Calculated properties

* C-type Y2O3, substitutional vanadium impurity at the Y site, Y site type: 6 × O at mean 2.28 Å, spin polarization 1 μB at q = +1 and 2 μB at q = 0: HISS (remark: the host also self-traps holes; such values missed their lab check) vertical emission energy for radiative capture of a hole by the defect in charge state 0 1.43 eV, vertical photoionisation energy for hole release from charge state +1 4.07 eV